a collision-limit estimate on ωB97M-V//PBE0-D3(BJ) with Lindemann falloff gives the gas-phase reaction AlH2(CH3CH(CH3)O) → AlH2(CH3CHO) + CH3 (remark: not checked against measurements) an upper bound on the rate constant as log10(k/s⁻¹), 300 °C, 100 Pa N2 of -12.9. a collision-limit estimate on ωB97M-V//PBE0-D3(BJ) with Lindemann falloff predicts that the gas-phase reaction AlH2F → AlHF + H (remark: not checked against measurements) has an upper bound on the rate constant as log10(k/s⁻¹), 300 °C, 100 Pa N2 of -20.4. a collision-limit estimate on ωB97M(2)//PBE0-D3(BJ) with Lindemann falloff gives the gas-phase reaction SiH(CH3)3 → SiH(CH3)2 + CH3 (remark: not checked against measurements) an upper bound on the rate constant as log10(k/s⁻¹), 300 °C, 100 Pa N2 of -16.4. a collision-limit estimate on ωB97M(2)//PBE0-D3(BJ) with Lindemann falloff gives the gas-phase reaction Al(CH3CH(CH2)CH3)2(dmap) → Al(CH3CH(CH2)CH3)2 + dmap (dmap: 1-dimethylamino-2-propoxide) (remark: not checked against measurements) an upper bound on the rate constant as log10(k/s⁻¹), 300 °C, 100 Pa N2 of -31.3. a collision-limit estimate on CCSD(T)//PBE0-D3(BJ) with Lindemann falloff predicts that the gas-phase reaction AlH(CH3)Br → AlH(CH3) + Br (remark: not checked against measurements) has an upper bound on the rate constant as log10(k/s⁻¹), 300 °C, 100 Pa N2 of -23.6. a collision-limit estimate on PBE0-D3(BJ) with Lindemann falloff gives the gas-phase reaction WOCl2 → WCl2 + O (remark: not checked against measurements; a ground state's spin is unsure) an upper bound on the rate constant as log10(k/s⁻¹), 300 °C, 100 Pa N2 of -50.3. a collision-limit estimate on CCSD(T)//PBE0-D3(BJ) with Lindemann falloff gives the gas-phase reaction Al(CH3CH(CH2)CH3)2(N(CH3)2) → Al(CH3CH(CH2)CH3)2 + N(CH3)2 (remark: not checked against measurements) an upper bound on the rate constant as log10(k/s⁻¹), 300 °C, 100 Pa N2 of -16.7. a collision-limit estimate on r²SCAN-D4//PBE0-D3(BJ) with Lindemann falloff gives the gas-phase reaction AlBr3 → AlBr2 + Br (remark: not checked against measurements) an upper bound on the rate constant as log10(k/s⁻¹), 300 °C, 100 Pa N2 of -22.6. a collision-limit estimate on ωB97M(2)//PBE0-D3(BJ) with Lindemann falloff predicts that the gas-phase reaction Mo(CH2CHCH2)Cp(CO)2 → MoCp(CO)2 + CH2CHCH2 (remark: not checked against measurements; a ground state's spin is unsure) has an upper bound on the rate constant as log10(k/s⁻¹), 300 °C, 100 Pa N2 of -12.4. a collision-limit estimate on ωB97M-V//PBE0-D3(BJ) with Lindemann falloff gives the gas-phase reaction Al(CH3)ClF → Al(CH3)Cl + F (remark: not checked against measurements) an upper bound on the rate constant as log10(k/s⁻¹), 300 °C, 100 Pa N2 of -43.1. a collision-limit estimate on ωB97M-V//PBE0-D3(BJ) with Lindemann falloff predicts that the gas-phase reaction Mo(PhEt)2 → Mo(PhEt) + PhEt (PhEt: ethylbenzene) (remark: not checked against measurements; unsure, as CCSD(T) disagrees) has an upper bound on the rate constant as log10(k/s⁻¹), 300 °C, 100 Pa N2 of -10.2. a collision-limit estimate on CCSD(T)//PBE0-D3(BJ) with Lindemann falloff predicts that the gas-phase reaction CH3CH2C(O)CHCHCCH → CHCCHCHCO + C2H5 (remark: not checked against measurements) has an upper bound on the rate constant as log10(k/s⁻¹), 300 °C, 100 Pa N2 of -9.1.